Sr2As6O11 (#1) by DFT (r2SCAN) → electrons per atom (filled shells, As 4s) 1.3, band centre from the valence band top (filled shells, As 4s) -7.19 eV, electrons per atom (filled shells, As 4p) 1.8, band centre from the valence band top (filled shells, As 4p) -4.03 eV, electrons per atom (filled shells, O 2p) 5.0, band centre from the valence band top (filled shells, O 2p) -3.24 eV